First-principles data

r2SCAN+rVV10 run on amorphous phase of Si2N2O, reaction Si-O + H2S → Si-SH + H-O of one molecule with one Si-O bond, at one 1.63 Å bond picked for a low transition state, with the attacked Si bonded to 3 O and 1 N, and the leaving O to 2 Si at an angle of 122° to the bond, with the molecule beside it, before it reacts (remark: a learned potential made the glass) finished: r(Si_attacked–O_leaving) = 1.63 Å, interatomic distance from the attacked Si center to the S of the reacting molecule = 3.26 Å, interatomic distance between the reacting molecule's S and the migrating H = 1.34 Å, separation between the departing oxygen and the hydrogen being transferred = 3.99 Å